Calculations on gaseous GaHI (name: hydridoiodogallium) with binary-encounter-Bethe (BEB) theory on G0W0 levels//ωB97X-D3(BJ) (remark: not checked against measurements) yield a total cross section for ionization by electron impact at 70 eV of 9.48 Å², a total cross section for ionization by electron impact at 100 eV of 8.75 Å², a total cross section for ionization by electron impact at 200 eV of 6.60 Å², a total cross section for ionization by electron impact at 500 eV of 3.88 Å² and a total cross section for ionization by electron impact at 1000 eV of 2.40 Å².
With binary-encounter-Bethe (BEB) theory on G0W0 levels//ωB97X-D3(BJ), we obtain for gaseous B(NH2) (name: amidoboron) (remark: not checked against measurements) a total cross section for ionization by electron impact at 70 eV of 4.82 Å², a total cross section for ionization by electron impact at 100 eV of 4.62 Å², a total cross section for ionization by electron impact at 200 eV of 3.61 Å², a total cross section for ionization by electron impact at 500 eV of 2.10 Å² and a total cross section for ionization by electron impact at 1000 eV of 1.27 Å².